Relaxed structures from a DFT study of a Si vacancy near the interface of pseudomorphic Si0.5Ge0.5 on Si(001)

They can include metastable forms and reference structures, such as a clean host or a free molecule. Learned potentials proposed many of the starting structures, and made any amorphous part.

A periodic cell (Ge60Si179, charge -1, net moment 1 μB), relaxed in r2SCAN:
239
Lattice="12.174 0 0 0 12.174 0 0 0 33.1968" pbc="T T T"
Ge 7.89 0.59 0.691
Si 11.571 1.812 0.674
Si 3.025 3.017 0.726
Si 6.657 4.262 0.671
Ge 10.327 5.466 0.663
Ge 1.814 6.664 0.708
Si 5.443 7.962 0.68
Ge 9.097 9.157 0.698
Ge 0.605 10.301 0.691
Si 4.245 11.567 0.72
Ge 0.011 0.014 2.11
Si 3.639 1.205 2.111
Ge 7.239 2.451 2.11
Ge 10.985 3.626 2.1
Si 2.401 4.814 2.11
Ge 6.06 6.109 2.051
Ge 9.773 7.314 2.128
Si 1.214 8.492 2.121
Si 4.878 9.76 2.095
Si 8.468 10.958 2.127
Si 1.851 0.611 3.516
Si 5.434 1.79 3.52
Ge 9.117 3.041 3.525
Si 0.616 4.257 3.523
Ge 4.218 5.474 3.502
Ge 7.888 6.729 3.528
Si 11.625 7.878 3.521
Ge 3.045 9.146 3.51
Si 6.67 10.361 3.513
Ge 10.307 11.555 3.512
Si 6.077 -0.001 4.907
Ge 1.219 2.428 4.947
Ge 4.859 3.62 4.948
Si 0.019 6.066 4.895
Si 3.643 7.305 4.907
Si 7.282 8.564 4.903
Ge 10.989 9.702 4.913
Si 2.461 11.004 4.91
Ge 9.721 1.214 4.997
Ge 8.493 4.875 4.97
Si 7.849 0.618 6.337
Ge 1.841 6.663 6.321
Ge 5.472 7.904 6.299
Ge 9.12 9.092 6.332
Ge 0.643 10.421 6.344
Si 4.263 11.598 6.286
Si 11.575 1.819 6.384
Si 3.034 3.058 6.372
Si 6.685 4.221 6.362
Ge 10.392 5.48 6.357
Si 7.27 2.419 7.73
Si 10.997 3.632 7.74
Ge 1.208 8.527 7.75
Ge 4.856 9.781 7.711
Ge 8.556 10.992 7.736
Si 0.015 0.045 7.797
Ge 3.663 1.22 7.755
Si 2.468 4.854 7.76
Ge 6.09 6.055 7.765
Si 9.726 7.284 7.771
Ge 9.138 3.02 9.098
Si 7.932 6.695 9.141
Si 1.829 0.63 9.178
Si 5.492 1.869 9.159
Ge 0.637 4.247 9.176
Si 4.253 5.448 9.165
Ge 11.535 7.908 9.198
Ge 3.042 9.158 9.193
Ge 6.706 10.372 9.162
Si 10.39 11.555 9.157
Ge 8.534 4.876 10.543
Ge 6.123 0.068 10.59
Ge 9.757 1.19 10.573
Si 1.285 2.429 10.596
Si 4.85 3.648 10.554
Si 0.051 6.087 10.587
Ge 3.676 7.271 10.598
Ge 7.327 8.503 10.58
Si 10.933 9.763 10.574
Si 2.418 11.008 10.553
Si 7.952 0.626 12.026
Ge 11.628 1.812 11.997
Si 3.076 3.064 11.989
Ge 6.683 4.228 11.977
Ge 10.394 5.494 11.977
Si 1.841 6.651 11.993
Si 5.507 7.892 11.988
Si 9.139 9.192 11.975
Ge 0.606 10.377 11.961
Ge 4.233 11.612 11.97
Si 3.675 1.268 13.378
Si 7.354 2.43 13.399
Ge 10.996 3.657 13.447
Si 2.468 4.871 13.4
Ge 6.078 6.087 13.435
Ge 9.71 7.353 13.385
Ge 1.251 8.503 13.369
Ge 4.913 9.739 13.361
Si 8.579 10.989 13.378
Si 0.016 12.163 13.422
Ge 1.869 0.621 14.784
Ge 5.507 1.839 14.805
Si 9.125 3.067 14.802
Si 0.686 4.271 14.803
Si 4.245 5.483 14.846
Si 7.924 6.678 14.814
Ge 11.565 7.963 14.816
Ge 3.1 9.099 14.83
Ge 6.756 10.396 14.798
Si 10.377 11.569 14.781
Si 6.116 0.019 16.236
Ge 9.742 1.224 16.193
Si 4.888 3.679 16.207
Si 8.535 4.872 16.184
Ge 0.043 6.085 16.201
Ge 7.336 8.509 16.22
Si 10.97 9.797 16.21
Ge 1.291 2.465 16.252
Si 3.711 7.3 16.262
Ge 2.508 10.97 16.259
Si 7.911 0.614 17.619
Si 11.59 1.837 17.588
Si 6.71 4.275 17.558
Si 10.35 5.47 17.559
Si 1.876 6.71 17.598
Si 9.174 9.157 17.591
Si 0.62 10.361 17.581
Si 3.163 3.027 17.667
Si 5.507 7.979 17.667
Si 4.354 11.596 17.668
Si 0.053 0.018 18.936
Si 10.969 3.664 18.928
Si 2.468 4.876 18.948
Si 6.108 6.096 18.933
Si 9.773 7.307 18.92
Si 1.257 8.542 18.941
Si 7.283 2.456 18.961
Si 8.529 10.952 18.974
Si 3.831 1.223 19.098
Si 5.007 9.847 19.102
Si 1.88 0.627 20.296
Si 9.14 3.047 20.261
Si 0.621 4.264 20.282
Si 4.275 5.506 20.297
Si 7.941 6.685 20.276
Si 11.595 7.914 20.287
Si 3.086 9.173 20.304
Si 10.386 11.574 20.263
Si 5.687 1.755 20.575
Si 6.833 10.535 20.58
Si 9.586 1.162 21.59
Si 1.16 2.419 21.641
Si 4.855 3.672 21.634
Si 8.508 4.853 21.637
Si 0.001 6.082 21.645
Si 3.657 7.326 21.649
Si 7.336 8.504 21.631
Si 10.954 9.738 21.635
Si 2.453 10.978 21.664
Si 7.423 0.429 22.43
Si 11.451 1.789 22.96
Si 3.007 3.044 22.983
Si 6.667 4.263 23.004
Si 10.334 5.467 22.99
Si 1.824 6.697 22.998
Si 5.495 7.915 22.993
Si 9.132 9.108 23.007
Si 0.601 10.35 22.996
Si 4.272 11.58 23.015
Si 7.212 2.275 24.143
Si 8.368 11.021 24.149
Si 3.614 1.216 24.342
Si 10.907 3.621 24.335
Si 4.858 9.739 24.341
Si 12.112 12.169 24.334
Si 2.407 4.86 24.352
Si 6.073 6.088 24.36
Si 9.734 7.287 24.359
Si 1.198 8.519 24.352
Si 9.027 2.957 25.595
Si 10.218 11.568 25.601
Si 1.772 0.607 25.69
Si 5.46 1.819 25.664
Si 0.566 4.247 25.696
Si 4.238 5.468 25.708
Si 7.898 6.684 25.713
Si 11.546 7.906 25.715
Si 3.024 9.125 25.7
Si 6.689 10.345 25.671
Si 9.686 1.199 27.021
Si 4.854 3.632 27.05
Si 8.476 4.803 27.009
Si 10.883 9.759 27.011
Si 2.401 10.958 27.045
Si 6.057 12.165 27.034
Si 1.183 2.431 27.062
Si 12.144 6.072 27.067
Si 3.623 7.295 27.062
Si 7.283 8.522 27.052
Si 7.874 0.597 28.407
Si 11.519 1.812 28.398
Si 3.022 3.034 28.413
Si 6.67 4.241 28.418
Si 10.301 5.438 28.393
Si 1.798 6.686 28.426
Si 5.454 7.904 28.41
Si 9.099 9.126 28.419
Si 0.556 10.355 28.382
Si 4.233 11.562 28.405
Si 3.627 1.209 29.777
Si 7.275 2.415 29.786
Si 10.928 3.633 29.776
Si 2.419 4.86 29.783
Si 6.06 6.074 29.774
Si 9.699 7.279 29.76
Si 1.176 8.532 29.76
Si 4.84 9.731 29.765
Si 8.491 10.955 29.781
Si 12.15 12.171 29.769
Si 1.808 0.598 31.146
Si 9.105 3.026 31.144
Si 0.594 4.24 31.135
Si 7.877 6.687 31.141
Si 11.53 7.901 31.118
Si 3.015 9.13 31.129
Si 6.658 10.343 31.136
Si 10.329 11.565 31.133
Si 5.442 1.82 31.153
Si 4.241 5.472 31.154
Si 9.747 1.213 32.511
Si 1.215 2.425 32.519
Si 4.829 3.642 32.529
Si 8.467 4.848 32.494
Si 12.161 6.08 32.469
Si 3.644 7.316 32.502
Si 7.258 8.517 32.499
Si 10.931 9.733 32.479
Si 2.448 10.952 32.513
Si 6.036 12.158 32.506

A periodic cell (Ge60Si179, net moment 2 μB), relaxed in r2SCAN:
239
Lattice="12.174 0 0 0 12.174 0 0 0 33.1968" pbc="T T T"
Ge 7.896 0.588 0.695
Si 11.577 1.809 0.678
Si 3.032 3.015 0.732
Si 6.663 4.258 0.676
Ge 10.334 5.463 0.669
Ge 1.821 6.662 0.715
Si 5.452 7.957 0.688
Ge 9.104 9.153 0.703
Ge 0.612 10.299 0.697
Si 4.253 11.564 0.726
Ge 0.014 0.012 2.112
Si 3.643 1.202 2.114
Ge 7.242 2.448 2.113
Ge 10.988 3.623 2.103
Si 2.405 4.812 2.114
Ge 6.065 6.105 2.056
Ge 9.777 7.311 2.131
Si 1.219 8.491 2.124
Si 4.883 9.757 2.098
Si 8.472 10.956 2.129
Si 1.853 0.612 3.516
Si 5.436 1.791 3.521
Ge 9.119 3.042 3.526
Si 0.618 4.258 3.523
Ge 4.221 5.475 3.503
Ge 7.891 6.729 3.529
Si 11.627 7.88 3.521
Ge 3.047 9.148 3.511
Si 6.673 10.362 3.513
Ge 10.309 11.556 3.512
Si 6.076 0 4.905
Ge 1.218 2.429 4.945
Ge 4.857 3.621 4.947
Si 0.018 6.067 4.893
Si 3.641 7.307 4.904
Si 7.281 8.565 4.9
Ge 10.988 9.704 4.911
Si 2.461 11.005 4.908
Ge 9.72 1.214 4.995
Ge 8.491 4.875 4.968
Si 7.845 0.623 6.333
Ge 1.839 6.667 6.316
Ge 5.468 7.91 6.293
Ge 9.117 9.097 6.326
Ge 0.64 10.426 6.339
Si 4.261 11.603 6.282
Si 11.571 1.823 6.379
Si 3.031 3.062 6.368
Si 6.681 4.226 6.358
Ge 10.389 5.484 6.352
Ge 3.657 1.225 7.75
Si 7.262 2.424 7.724
Si 10.99 3.636 7.732
Ge 1.203 8.533 7.741
Ge 4.851 9.786 7.704
Ge 8.55 10.997 7.728
Si 0.009 0.051 7.791
Si 2.461 4.859 7.753
Ge 6.08 6.061 7.757
Si 9.72 7.289 7.762
Ge 9.128 3.029 9.087
Si 7.921 6.706 9.127
Si 10.382 11.562 9.146
Si 1.822 0.638 9.17
Si 5.484 1.879 9.152
Ge 0.628 4.254 9.166
Si 4.244 5.457 9.157
Ge 11.527 7.916 9.186
Ge 3.034 9.167 9.183
Ge 6.699 10.381 9.153
Si 4.838 3.659 10.545
Ge 8.518 4.887 10.525
Si 2.408 11.015 10.543
Ge 6.112 0.077 10.579
Ge 9.744 1.198 10.558
Si 1.273 2.438 10.585
Si 0.038 6.094 10.572
Ge 3.663 7.281 10.587
Ge 7.317 8.512 10.566
Si 10.922 9.769 10.559
Ge 0.593 10.384 11.944
Si 7.94 0.638 12.013
Ge 11.611 1.823 11.979
Si 3.061 3.078 11.977
Ge 6.671 4.242 11.963
Ge 10.373 5.512 11.954
Si 1.825 6.66 11.978
Si 5.496 7.904 11.971
Si 9.128 9.204 11.96
Ge 4.221 11.624 11.957
Ge 4.897 9.748 13.344
Si 3.658 1.28 13.362
Si 7.34 2.444 13.382
Ge 10.969 3.675 13.415
Si 2.452 4.886 13.388
Ge 6.066 6.104 13.42
Ge 9.696 7.367 13.37
Ge 1.224 8.508 13.355
Si 8.565 11 13.362
Si 12.171 12.171 13.398
Ge 1.844 0.634 14.756
Ge 5.491 1.856 14.783
Si 9.109 3.086 14.782
Si 0.647 4.299 14.767
Si 4.234 5.503 14.828
Si 7.911 6.699 14.799
Ge 11.54 7.975 14.815
Ge 3.079 9.099 14.802
Ge 6.74 10.406 14.777
Si 10.363 11.579 14.763
Si 6.095 0.031 16.206
Ge 9.733 1.239 16.163
Ge 1.233 2.488 16.196
Si 4.875 3.699 16.184
Si 8.526 4.896 16.164
Ge 0.022 6.096 16.197
Ge 7.32 8.53 16.212
Si 10.942 9.816 16.208
Ge 2.47 10.967 16.214
Si 3.691 7.315 16.25
Si 6.7 4.309 17.534
Si 7.901 0.628 17.575
Si 11.567 1.85 17.572
Si 3.092 3.075 17.581
Si 10.33 5.482 17.56
Si 1.86 6.722 17.588
Si 9.146 9.176 17.6
Si 0.602 10.369 17.568
Si 4.313 11.595 17.605
Si 5.493 7.993 17.654
Si 0.028 0.025 18.917
Si 3.689 1.242 18.947
Si 7.297 2.474 18.905
Si 10.946 3.667 18.927
Si 2.449 4.886 18.936
Si 6.096 6.116 18.934
Si 9.757 7.326 18.922
Si 1.237 8.55 18.929
Si 8.51 11.003 18.976
Si 4.954 9.871 19.076
Si 1.848 0.622 20.281
Si 5.513 1.853 20.285
Si 9.118 3.055 20.274
Si 0.608 4.267 20.275
Si 4.268 5.493 20.29
Si 7.92 6.736 20.282
Si 11.586 7.918 20.285
Si 3.064 9.166 20.297
Si 10.384 11.581 20.264
Si 6.781 10.582 20.54
Si 9.67 1.188 21.612
Si 1.185 2.428 21.631
Si 4.854 3.647 21.636
Si 8.505 4.884 21.635
Si 0.001 6.085 21.642
Si 3.655 7.319 21.644
Si 10.957 9.742 21.636
Si 7.311 8.568 21.663
Si 2.448 10.976 21.654
Si 7.735 0.394 22.733
Si 11.516 1.799 22.981
Si 3.02 3.027 22.989
Si 6.682 4.232 22.987
Si 10.342 5.459 22.991
Si 1.827 6.69 22.998
Si 5.486 7.902 23.003
Si 9.153 9.09 23.016
Si 0.609 10.344 22.997
Si 4.275 11.548 23.008
Si 7.234 2.286 24.203
Si 3.633 1.195 24.339
Si 10.927 3.621 24.341
Si 8.473 10.936 24.294
Si 12.146 12.161 24.346
Si 2.418 4.852 24.351
Si 6.078 6.059 24.354
Si 9.744 7.267 24.368
Si 1.209 8.513 24.355
Si 4.859 9.724 24.356
Si 9.068 2.954 25.626
Si 1.802 0.595 25.703
Si 5.463 1.795 25.682
Si 0.584 4.241 25.705
Si 4.246 5.455 25.711
Si 7.902 6.665 25.712
Si 11.56 7.894 25.721
Si 3.031 9.113 25.715
Si 6.686 10.32 25.706
Si 10.304 11.553 25.68
Si 8.488 4.799 27.026
Si 9.709 1.193 27.054
Si 1.199 2.421 27.067
Si 4.864 3.622 27.056
Si 12.159 6.063 27.075
Si 3.633 7.281 27.071
Si 7.291 8.495 27.069
Si 10.924 9.728 27.056
Si 2.417 10.945 27.062
Si 6.069 12.15 27.057
Si 7.888 0.587 28.425
Si 11.543 1.809 28.419
Si 3.034 3.024 28.421
Si 6.68 4.229 28.427
Si 10.317 5.432 28.404
Si 1.811 6.676 28.437
Si 5.461 7.887 28.425
Si 9.11 9.111 28.432
Si 0.586 10.34 28.415
Si 4.244 11.55 28.423
Si 3.637 1.201 29.788
Si 7.285 2.408 29.798
Si 10.941 3.63 29.789
Si 2.431 4.851 29.791
Si 6.069 6.061 29.785
Si 9.711 7.268 29.773
Si 1.198 8.516 29.781
Si 4.853 9.718 29.777
Si 8.503 10.943 29.793
Si 12.165 12.163 29.785
Si 0.606 4.236 31.146
Si 7.886 6.678 31.15
Si 11.541 7.894 31.128
Si 3.031 9.121 31.146
Si 6.669 10.335 31.146
Si 10.339 11.558 31.142
Si 1.82 0.593 31.159
Si 5.452 1.813 31.162
Si 9.116 3.021 31.152
Si 4.25 5.463 31.164
Si 9.754 1.207 32.517
Si 1.223 2.421 32.528
Si 4.837 3.635 32.536
Si 8.476 4.842 32.502
Si 12.17 6.076 32.479
Si 3.656 7.307 32.514
Si 7.267 8.51 32.507
Si 10.94 9.727 32.487
Si 2.458 10.946 32.522
Si 6.044 12.152 32.512

A periodic cell (Ge60Si179, charge -2), relaxed in r2SCAN:
239
Lattice="12.174 0 0 0 12.174 0 0 0 33.1968" pbc="T T T"
Ge 7.888 0.59 0.687
Si 11.57 1.811 0.672
Si 3.022 3.014 0.725
Si 6.655 4.261 0.669
Ge 10.325 5.466 0.664
Ge 1.813 6.663 0.707
Si 5.442 7.961 0.678
Ge 9.096 9.158 0.696
Ge 0.604 10.3 0.689
Si 4.244 11.566 0.716
Ge 6.061 6.109 2.049
Ge 0.013 0.013 2.107
Si 3.64 1.203 2.11
Ge 7.24 2.45 2.108
Ge 10.986 3.625 2.099
Si 2.402 4.813 2.109
Ge 9.774 7.315 2.127
Si 1.215 8.492 2.119
Si 4.879 9.761 2.092
Si 8.469 10.959 2.125
Si 1.853 0.61 3.515
Si 5.436 1.79 3.518
Ge 9.119 3.041 3.524
Si 0.618 4.257 3.522
Ge 4.221 5.474 3.5
Ge 7.889 6.73 3.527
Si 11.626 7.879 3.52
Ge 3.047 9.146 3.509
Si 6.672 10.361 3.511
Ge 10.309 11.555 3.511
Si 6.08 0 4.905
Ge 1.224 2.429 4.946
Ge 4.863 3.621 4.947
Si 0.023 6.067 4.894
Si 3.647 7.306 4.906
Si 7.285 8.565 4.902
Ge 10.992 9.703 4.912
Si 2.465 11.004 4.909
Ge 9.725 1.215 4.997
Ge 8.497 4.876 4.968
Si 7.853 0.619 6.337
Ge 1.846 6.664 6.32
Ge 5.476 7.905 6.298
Ge 9.123 9.094 6.332
Ge 0.647 10.422 6.343
Si 4.268 11.599 6.285
Si 11.579 1.821 6.383
Si 3.04 3.059 6.371
Si 6.69 4.222 6.361
Ge 10.396 5.481 6.356
Si 7.276 2.42 7.73
Si 11.002 3.633 7.739
Ge 1.215 8.529 7.749
Ge 4.863 9.783 7.711
Ge 8.562 10.995 7.736
Si 0.021 0.048 7.796
Ge 3.669 1.222 7.754
Si 2.474 4.855 7.758
Ge 6.096 6.056 7.765
Si 9.731 7.286 7.77
Ge 9.144 3.023 9.098
Si 7.938 6.697 9.141
Si 1.836 0.632 9.177
Si 5.499 1.87 9.16
Ge 0.643 4.248 9.175
Si 4.261 5.449 9.164
Ge 11.541 7.911 9.197
Ge 3.048 9.16 9.193
Ge 6.713 10.374 9.164
Si 10.397 11.558 9.156
Ge 8.542 4.879 10.543
Ge 6.13 0.071 10.593
Ge 9.765 1.193 10.575
Si 1.292 2.431 10.595
Si 4.858 3.649 10.555
Si 0.058 6.089 10.584
Ge 3.684 7.273 10.597
Ge 7.336 8.506 10.581
Si 10.942 9.767 10.572
Si 2.426 11.011 10.553
Si 7.961 0.629 12.028
Ge 11.636 1.817 11.999
Si 3.082 3.065 11.989
Ge 6.692 4.229 11.978
Ge 10.403 5.498 11.977
Si 1.849 6.652 11.99
Si 5.515 7.895 11.988
Si 9.15 9.197 11.974
Ge 0.616 10.379 11.961
Ge 4.24 11.614 11.972
Si 3.682 1.271 13.38
Si 7.366 2.433 13.403
Si 2.473 4.873 13.398
Ge 6.087 6.09 13.434
Ge 9.724 7.359 13.384
Ge 1.261 8.504 13.368
Ge 4.921 9.741 13.364
Si 8.591 10.992 13.381
Si 0.026 12.166 13.422
Ge 11.007 3.664 13.45
Ge 1.875 0.626 14.787
Ge 5.516 1.843 14.805
Si 9.139 3.07 14.806
Si 0.694 4.278 14.81
Si 4.25 5.486 14.84
Si 7.937 6.681 14.808
Ge 11.58 7.963 14.819
Ge 3.107 9.102 14.832
Ge 6.766 10.397 14.798
Si 10.391 11.572 14.784
Si 6.128 0.022 16.235
Ge 9.763 1.227 16.197
Si 4.897 3.688 16.202
Si 8.55 4.883 16.181
Ge 0.053 6.092 16.216
Ge 7.348 8.507 16.217
Si 10.987 9.798 16.211
Ge 1.298 2.471 16.258
Si 3.717 7.298 16.26
Ge 2.512 10.973 16.261
Si 6.722 4.29 17.545
Si 7.929 0.617 17.613
Si 11.607 1.837 17.607
Si 10.359 5.471 17.573
Si 1.888 6.722 17.613
Si 9.19 9.154 17.584
Si 0.628 10.368 17.596
Si 3.172 3.037 17.663
Si 5.514 7.974 17.657
Si 4.36 11.599 17.661
Si 7.304 2.475 18.935
Si 10.968 3.661 18.945
Si 6.115 6.098 18.936
Si 9.78 7.312 18.931
Si 0.066 0.017 18.966
Si 2.475 4.88 18.956
Si 1.274 8.557 18.964
Si 8.558 10.949 18.957
Si 3.835 1.232 19.084
Si 5.015 9.838 19.081
Si 1.91 0.622 20.318
Si 9.143 3.025 20.28
Si 0.626 4.26 20.291
Si 4.284 5.499 20.307
Si 7.941 6.695 20.289
Si 11.602 7.927 20.3
Si 3.111 9.196 20.326
Si 10.381 11.598 20.287
Si 5.708 1.759 20.522
Si 6.842 10.546 20.525
Si 9.439 1.114 21.63
Si 4.858 3.654 21.637
Si 8.498 4.846 21.638
Si 0.002 6.082 21.65
Si 7.346 8.531 21.634
Si 10.989 9.763 21.65
Si 1.144 2.407 21.653
Si 3.673 7.331 21.655
Si 2.606 11.029 21.719
Si 7.007 0.314 22.327
Si 11.387 1.76 22.927
Si 3.005 3.02 22.992
Si 6.657 4.255 23.018
Si 10.327 5.457 22.989
Si 1.829 6.699 23
Si 5.5 7.944 23.007
Si 9.145 9.13 23.019
Si 0.675 10.379 22.988
Si 4.551 11.675 23.017
Si 7.159 2.235 24.125
Si 8.301 11.033 24.13
Si 10.885 3.596 24.32
Si 2.401 4.85 24.346
Si 12.089 12.167 24.325
Si 3.609 1.191 24.361
Si 6.063 6.096 24.353
Si 9.725 7.284 24.35
Si 1.196 8.525 24.351
Si 4.844 9.763 24.363
Si 8.989 2.936 25.568
Si 10.178 11.555 25.571
Si 1.752 0.605 25.683
Si 5.436 1.835 25.688
Si 0.548 4.235 25.681
Si 4.229 5.468 25.706
Si 7.889 6.679 25.711
Si 11.536 7.905 25.705
Si 3.018 9.124 25.704
Si 6.687 10.317 25.695
Si 9.672 1.19 27.002
Si 8.466 4.788 26.995
Si 10.867 9.761 26.998
Si 2.384 10.957 27.045
Si 6.048 12.161 27.032
Si 1.172 2.427 27.057
Si 4.839 3.641 27.067
Si 12.134 6.066 27.054
Si 3.613 7.293 27.063
Si 7.276 8.505 27.071
Si 7.867 0.593 28.402
Si 11.504 1.809 28.386
Si 3.005 3.037 28.417
Si 6.665 4.243 28.42
Si 10.289 5.432 28.381
Si 1.787 6.679 28.421
Si 5.444 7.892 28.419
Si 9.096 9.118 28.421
Si 0.54 10.35 28.377
Si 4.223 11.56 28.4
Si 3.619 1.208 29.774
Si 7.271 2.412 29.783
Si 10.92 3.63 29.768
Si 2.408 4.861 29.787
Si 6.055 6.069 29.783
Si 9.698 7.272 29.758
Si 1.168 8.528 29.754
Si 4.833 9.729 29.761
Si 8.487 10.953 29.777
Si 12.141 12.17 29.761
Si 1.8 0.595 31.141
Si 5.438 1.818 31.149
Si 9.101 3.025 31.141
Si 0.583 4.238 31.135
Si 7.875 6.686 31.142
Si 11.527 7.896 31.117
Si 3.008 9.126 31.125
Si 6.654 10.341 31.132
Si 10.324 11.563 31.13
Si 4.234 5.466 31.157
Si 9.746 1.212 32.508
Si 1.212 2.423 32.516
Si 4.826 3.638 32.529
Si 8.466 4.847 32.493
Si 12.157 6.079 32.471
Si 3.642 7.315 32.501
Si 7.257 8.518 32.498
Si 10.93 9.732 32.475
Si 2.445 10.95 32.508
Si 6.034 12.157 32.502
